First-principles data

Ca4N2ClF in R-3m was studied in r2SCAN, where its electron density of states mass equals 0.72 m_e, its effective density of conduction states at 300 K equals 1.5e+19 per cm³, its distance to the next conduction band equals 0.75 eV, its hole mass equals 6.0 m_e, its hole density of states mass equals 30 m_e and its effective density of valence states at 300 K equals 4.1e+21 per cm³.